Computed values

Crystal  Symmetry  System  Method  Remark  Result
wurtzite BeS  -  -  PBEsol on HSE06 bands with spin–orbit coupling  -  electron mobility at 300 K (along c) 730.8 cm²/(V s); hole mobility at 300 K (mean over directions) 148.8 cm²/(V s); hole mobility at 300 K (in the basal plane) 169.8 cm²/(V s); hole mobility at 300 K (along c) 106.9 cm²/(V s); hole mobility at 300 K (in the strained plane, on average) 138.4 cm²/(V s); hole mobility at 300 K (normal to the strained plane) 169.8 cm²/(V s)
InGaAlAs3  Cc  on the lattice of InGaAlP3  r²SCAN  -  static dielectric constant 11.4
Cd3SSeTe  Cm  -  GGA-PBEsol  -  electron effective mass 0.06 m_e
MgZr3As  Pm-3m  -  WC  -  volume 25.1 Å³/atom
SrLaAl2Si2  P-3m1  -  WC  -  formation energy -0.53 eV/atom
HfRuCuSi2  I-4m2  +2.25% biaxial strain in the (001) plane, other dimensions held  GGA-PBEsol  -  density of states within about 0.2 eV of the Fermi level 0.666 states/eV per atom; energy relative to the unstrained cell 17.06 meV/atom; mean in-plane stress, positive in tension 8.018 GPa
Nb2VCN2  Amm2  -  AM05  -  density of states within about 0.4 eV of the Fermi level 0.475 states/eV per atom
Sr2CuZn  Amm2  -  GGA-PBEsol  -  density of states within about 0.2 eV of the Fermi level 0.609 states/eV per atom; mean Fermi velocity 4.483 10⁵ m/s; shear modulus (Hill average) 13.46 GPa; Young's modulus (Hill average) 34.75 GPa; Drude plasma energy (mean over directions) 3.995 eV; resistivity times mean free path, ρλ (mean over directions) 17.49 10⁻¹⁶ Ω m²
zinc blende AlP  -  -0.8% biaxial strain in the (111) plane  GFN1-xTB (tight binding)  -  energy relative to the unstrained cell 1.278 meV/atom; mean in-plane stress, positive in tension -1.250 GPa
Tl2Au2Se3S  Amm2  -  GGA-PBEsol  -  density of states within about 0.2 eV of the Fermi level 0.115 states/eV per atom
Ta2AgCl12  P-1  -  HSE06+D3(BJ)  -  formation energy -1.24 eV/atom
CsAgF2  R-3m  -  GGA-PBEsol  doubtful  hole mass (harmonic mean over directions) 4.537 m_e